clean Ru(0001), reaction Hf(NMe2)4 → Hf(NMe2)3* + NMe2* (Hf(NMe2)4 = tetrakis(dimethylamido)hafnium) at a full inhibitor layer of benzaldehyde (bound by benzaldehyde → C7H5O* + ½ H2; 2.5 per nm²), less one molecule per cell,, 1.57 nm² periodic slab model; r²SCAN+rVV10 (remark: the inhibitors move aside, over an unknown barrier); net Bader charge of the reacting Hf atom at the TS 2.43 e; net Bader charge of the reacting N atom at the TS -1.06 e